Simulation summary

WMoS3Se [R3m], -1.5% biaxial strain in the (0001) plane by GFN1-xTB (tight binding) → me* 0.86 mₑ
Pt2In3Ga [P-4m2], +1% uniaxial strain along [100] by MACE-MPA-0 (machine-learned potential) → volume 21.7 Å3/atom
L12 LaPb3 [Pm-3m] by GGA-PBEsol → average DOS within approximately ±0.2 eV of the Fermi level 0.610 states/eV per atom
Sn4S3Se, 2D sheet, +2.25% biaxial strain in its plane by HSE06@PBE (remark: doubtful) → ionisation energy 4.73 eV
Nb2CN [Pmmn], +2% uniaxial strain along [001] by GGA-PBEsol → lattice parameter along the a axis 3.097 Å, cell length b 4.390 Å, lattice parameter c 6.400 Å, density ρ 8.085 g/cc, average nearest-neighbor distance ⟨dNN⟩ 2.186 Å, minimum first-shell distance around Nb 2.183 Å
Mg2H2O3, 2D sheet, +3% biaxial strain in its plane by HSE06@PBE → calculated smallest direct gap 4.274 eV
Ni2PI [P3m1] by GGA-PBE (remark: doubtful: it includes the strain energy of another functional's geometry) → E_f 0.00 eV/atom
VSnS4 [P2/m], -1.6% uniaxial strain along [001] by PBE+D3(BJ) → lattice parameter along the a axis 5.456 Å, cell length b 3.454 Å, lattice parameter c 6.168 Å, density ρ 4.256 g/cc, average nearest-neighbor distance ⟨dNN⟩ 2.404 Å, minimum first-shell distance around V 2.359 Å
KCu2NbSe4 [Ama2], -2.4% biaxial strain in the (001) plane, other dimensions held by r²SCAN (remark: doubtful) → hole effective mass (harmonic mean over directions) 1.016 mₑ
Ga2AlP2As [I-4m2] by GGA-PBEsol (remark: doubtful) → me* 0.35 mₑ
Sn2BiTaO6 [Amm2] by r²SCAN+rVV10 → E_f -1.83 eV/atom
KScSn2O6 [Amm2], at 4 GPa by LDA → volume 12.6 Å3/atom